{"formula": "PaAu2(11-22) slab", "sg": "P6/mmm, No. 191", "xc": "r2SCAN+rVV10", "workfunction [eV]": 3.78}
{"formula": "SrPtIn4(021) slab", "sg": "Cmcm, No. 63", "xc": "r2SCAN", "workfunction [eV]": 3.27}
{"formula": "Nb2NiSi2(110) slab", "sg": "Immm, No. 71", "case": "spin polarisation off", "xc": "r2SCAN", "workfunction [eV]": 4.68}
{"formula": "α-Ti", "sg": "P63/mmc", "case": "(10-11) surface", "experiment": "Ti (P63/mmc): work function 4.14 eV (mean of literature values, contact potential)", "xc": "r2SCAN+rVV10", "workfunction [eV]": 4.09}
{"formula": "Ti3NbAl2", "sg": "P-3m1", "case": "(01-12) surface", "xc": "r2SCAN", "workfunction [eV]": 4.14}
{"formula": "Zr2RuGa3", "sg": "P63/mmc", "case": "(11-20) surface", "xc": "r2SCAN", "workfunction [eV]": 4.07}
{"formula": "SrRhSn4(130) slab", "sg": "Cmcm, No. 63", "xc": "RPBE", "workfunction [eV]": 3.95}
{"formula": "In2Te(02-21) slab", "sg": "P-3m1, No. 164", "xc": "r2SCAN", "workfunction [eV]": 3.79}
{"formula": "Mo4N3", "sg": "Imm2", "case": "(100) surface", "xc": "r2SCAN", "workfunction [eV]": 3.77}
{"formula": "FeCo2", "sg": "P4/mmm", "case": "(103) surface", "xc": "RPBE", "workfunction [eV]": 4.64}
{"formula": "Bi2SbSe(11-20) slab", "sg": "R-3m, No. 166", "xc": "r2SCAN+rVV10", "workfunction [eV]": 4.07}
{"formula": "YTaGe(001) slab", "sg": "P4/nmm, No. 129", "xc": "r2SCAN+rVV10", "workfunction [eV]": 2.44}
{"formula": "A15 Ti3Ir", "sg": "Pm-3n", "case": "(110) surface", "xc": "r2SCAN", "workfunction [eV]": 3.34}
{"formula": "HfTa5C5(010) slab", "sg": "C2/m, No. 12", "xc": "r2SCAN", "workfunction [eV]": 3.54}
{"formula": "AuSi(100) slab", "sg": "Pnma, No. 62", "xc": "r2SCAN", "workfunction [eV]": 4.89}
{"formula": "ThCoC2(100) slab", "sg": "Amm2, No. 38", "case": "spin polarisation off", "xc": "r2SCAN", "workfunction [eV]": 2.61}
{"formula": "RuSb", "sg": "Pnma", "case": "(111) surface", "xc": "r2SCAN+rVV10", "workfunction [eV]": 4.53}
{"formula": "Zr2GeN(10-10) slab", "sg": "P63/mmc, No. 194", "xc": "r2SCAN", "workfunction [eV]": 3.34}
{"formula": "ZrTi2(30-31) slab", "sg": "P6/mmm, No. 191", "xc": "r2SCAN", "workfunction [eV]": 3.20}
{"formula": "RhPt2(110) slab", "sg": "Immm, No. 71", "xc": "r2SCAN", "workfunction [eV]": 5.55}
{"formula": "Ca3Cd3Ga8(123) slab", "sg": "Immm, No. 71", "xc": "r2SCAN", "workfunction [eV]": 3.90}
{"formula": "Hf3Zr6N(010) slab", "sg": "Cmc21, No. 36", "xc": "r2SCAN", "workfunction [eV]": 3.47}
{"formula": "Zr3RuO", "sg": "Cmcm", "case": "(001) surface", "xc": "r2SCAN", "workfunction [eV]": 3.30}
{"formula": "LaRuSiN(101) slab", "sg": "P4/nmm, No. 129", "xc": "r2SCAN", "workfunction [eV]": 2.28}